Computed values

formula & symmetry & method & remark & formation energy per atom [eV/atom] \\
\hline
orthorhombic ZrAl$_{2}$MgO$_{6}$ & No. 44 & GGA-PBEsol & - & -3.10 \\
IrCuAl4 & P4/mmm & r²SCAN & - & -0.41 \\
tetragonal Cu$_{2}$CaGeSe$_{4}$ & No. 82 & GGA-PBEsol & - & -0.56 \\
cubic TaRuBa$_{2}$O$_{6}$ & No. 225 & r2SCAN+rVV10 & doubtful: it includes the strain energy of another functional's geometry & -2.85 \\
Sr2PdWO6 & Fm-3m & GGA-PBEsol & - & -2.19 \\
monoclinic ordered CuIn$_{0.5}$Ga$_{0.5}$O$_{2}$ & No. 12 & DFT-LDA & - & -1.39 \\
CaSnO3 & R-3 & GGA-PBE & - & -2.24 \\
orthorhombic ordered Ta$_{0.125}$Nb$_{0.875}$N & No. 42 & GGA-PBE & doubtful: it includes the strain energy of another functional's geometry & -1.16 \\
monoclinic BiPb$_{2}$PS$_{6}$ & No. 12 & GGA-PBE & - & -0.14 \\
palmierite-type V$_{2}$Sr$_{3}$O$_{8}$ & - & PBE+U & - & -3.02 \\
Sn2GeSe6 & P-31m & PBEsol+D3 & doubtful: it includes the strain energy of another functional's geometry & -0.28 \\
LiGaSe2 & R3m & GGA-PBE & - & -0.82 \\